First-principles data

As measured, unstrained CoB (Pnma) has a band gap of 0 eV (a metal, no gap). At the LDA level, CoB (space group Pnma, No. 62) ((001) plane strained biaxially by +0.8%) shows a calculated VBM–CBM gap of 0.00 eV.